DFT (PBEsol) gives monoclinic Ni5 Si2 (C2/c, monoclinic) (lattice fixed to that of Pd$_{5}$Si$_{2}$) a density of states within about 0.4 eV of the Fermi energy of 0.836 states/eV per atom.
r²SCAN+rVV10 gives orthorhombic Co1 Pt1 Si2 Zr1 (F222, orthorhombic) a density of states within about 0.4 eV of the Fermi energy of 0.553 states/eV per atom.
DFT-LDA predicts that trigonal S2 Se2 V1 W1 (P$\bar{3}$m1, trigonal) has a density of states within about 0.4 eV of the Fermi energy of 0.420 states/eV per atom, a spin polarization near the Fermi level of -1.26 % and a maximum site-projected spin moment of 0.163 μ_B.
DFT (PBEsol) gives monoclinic Ir1 La4 O7 (C2/m, monoclinic) (uniaxial [010] strain of -4.5%) a density of states within about 0.4 eV of the Fermi energy of 0.114 states/eV per atom, a ΔE vs. the undeformed cell of 26.99 meV/atom and a uniaxial stress (+ tensile, − compressive) of -13.00 GPa.
rVV10 gives monoclinic S1 Sn1 Te1 (Cm, monoclinic) a density of states within about 0.4 eV of the Fermi energy of 0.320 states/eV per atom.
rev-vdW-DF2 gives monoclinic Hf2 S2 Sn1 Te6 Zr1 (P2/m, monoclinic) (lattice fixed to that of Hf$_{2}$TiSnTe$_{6}$S$_{2}$) a density of states within about 0.4 eV of the Fermi energy of 0.344 states/eV per atom.
OFR2 gives tetragonal Ba3 Ca1 Ir4 Ta4 (I4mm, tetragonal) a density of states within about 0.4 eV of the Fermi energy of 0.830 states/eV per atom.
r2SCAN meta-GGA predicts that orthorhombic Cu3 Mo13 (Amm2, orthorhombic) (lattice fixed to that of Ti$_{3}$Mo$_{13}$) has a density of states within about 0.4 eV of the Fermi energy of 0.801 states/eV per atom.
HSE06 hybrid DFT gives orthorhombic Al1 Ga1 In2 Sc8 (Imm2, orthorhombic) (under biaxial strain of +3% in the (100) plane) a density of states within about 0.4 eV of the Fermi energy of 0.862 states/eV per atom.
r²SCAN+rVV10 predicts that La2Y4Au4ZnAgIn6 (Imm2) has a density of states within about 0.4 eV of the Fermi energy of 0.441 states/eV per atom.
vdW-DF2 gives rhombohedral Al1 As1 Ga6 Sb6 (R3m, rhombohedral) (under biaxial strain of +2% in the (0001) plane) a density of states within about 0.4 eV of the Fermi energy of 0.076 states/eV per atom.
rev-vdW-DF2 gives trigonal S3 Se5 Sn2 V2 (P3m1, trigonal) (spin polarisation off) a density of states within about 0.4 eV of the Fermi energy of 0.611 states/eV per atom and a relative energy vs. FM start of 131.7 meV per V atom.
HSE06+D3(BJ) predicts that Mo2Pt2S5Te3 (P3m1) has a density of states within about 0.4 eV of the Fermi energy of 0.298 states/eV per atom.
r2SCAN meta-GGA gives rhombohedral Ag3 Mn1 Sc3 Se8 (R$\bar{3}$m, rhombohedral) a density of states within about 0.4 eV of the Fermi energy of 0.236 states/eV per atom, a spin polarization near the Fermi level of 30.83 % and a maximum site-projected spin moment of 3.586 μ_B.
DFT (PBEsol) gives Ta9Nb2 (C2/m) a density of states within about 0.4 eV of the Fermi energy of 1.329 states/eV per atom.
rev-vdW-DF2 predicts that HfNbCS (P63mc) has a density of states within about 0.4 eV of the Fermi energy of 0.357 states/eV per atom.
rev-vdW-DF2 predicts that ZrV2SnSe8 (P-3m1) (no spin) has a density of states within about 0.4 eV of the Fermi energy of 0.641 states/eV per atom and a relative energy vs. FM start of 129.7 meV per V atom.
r2SCAN meta-GGA predicts that Fe2Rh5Pd (I4/mmm) has a density of states within about 0.4 eV of the Fermi energy of 1.000 states/eV per atom and a maximum site-projected spin moment of 3.350 μ_B.
DFT-LDA gives trigonal Cr1 Se2 Te4 W2 (P3m1, trigonal) (spin polarisation off) a density of states within about 0.4 eV of the Fermi energy of 0.343 states/eV per atom.
rev-vdW-DF2 predicts that monoclinic Cu3 Pd5 (C2/m, monoclinic) has a density of states within about 0.4 eV of the Fermi energy of 1.250 states/eV per atom.
r²SCAN+D3(BJ) predicts that orthorhombic Mo1 Nb1 S4 (Pmma, orthorhombic) has a density of states within about 0.4 eV of the Fermi energy of 0.485 states/eV per atom and a configurational energy (Pmmn ordering taken as zero) of 1.009 meV/atom.
HSE06 hybrid DFT gives orthorhombic Nb1 Sn2 (Fddd, orthorhombic) a density of states within about 0.4 eV of the Fermi energy of 0.409 states/eV per atom.
DFT (PBEsol) predicts that monoclinic Nb1 Si4 Ti1 (C2/m, monoclinic) (under biaxial strain of +3% in the (001) plane) has a density of states within about 0.4 eV of the Fermi energy of 0.447 states/eV per atom, a ΔE vs. the undeformed cell of 18.51 meV/atom and a mean in-plane stress (negative in compression) of 6.782 GPa.
GAM gives Hf5ZrMnMg5 (Imm2) a density of states within about 0.4 eV of the Fermi energy of 0.645 states/eV per atom.
DFT (PBEsol) predicts that cubic Ba2 Co1 O6 P1 (Fm$\bar{3}$m, cubic) (spin polarisation off) has a density of states within about 0.4 eV of the Fermi energy of 0.710 states/eV per atom and a relative energy (reference: run with ferromagnetic initial moments) of 892.9 meV per Co atom.
r2SCAN meta-GGA gives tetragonal Al2 Au1 Co2 Fe1 Ti2 (P$\bar{4}$m2, tetragonal) (under biaxial strain of -1.5% in the (001) plane) a density of states within about 0.4 eV of the Fermi energy of 0.303 states/eV per atom and a maximum site-projected spin moment of 1.453 μ_B.
TM predicts that monoclinic Al5 Nb1 Ti6 (P2/m, monoclinic) (+3% shear, axes [100] and [010]) has a density of states within about 0.4 eV of the Fermi energy of 0.827 states/eV per atom.
DFT (PBEsol) gives orthorhombic Cu1 Mn3 (Pmmn, orthorhombic) (remark: doubtful) a density of states within about 0.4 eV of the Fermi energy of 1.121 states/eV per atom, a spin polarization near the Fermi level of 6.76 % and a maximum site-projected spin moment of 1.202 μ_B.
vdW-DF-C09 gives trigonal Hf1 P4 Zr3 (P3m1, trigonal) a density of states within about 0.4 eV of the Fermi energy of 0.304 states/eV per atom.
DFT-LDA predicts that Mg6Pd8ZnCd (Cmmm) has a density of states within about 0.4 eV of the Fermi energy of 0.294 states/eV per atom.
HSE06+D3(BJ) predicts that W2V2S5Te3 (P3m1) has a density of states within about 0.4 eV of the Fermi energy of 0.085 states/eV per atom, a spin polarization near the Fermi level of 25.64 % and a maximum site-projected spin moment of 1.189 μ_B.
DFT-LDA predicts that rhombohedral S8 V3 Zr1 (R$\bar{3}$m, rhombohedral) has a density of states within about 0.4 eV of the Fermi energy of 0.708 states/eV per atom, a spin polarization near the Fermi level of 22.92 % and a maximum site-projected spin moment of 0.518 μ_B.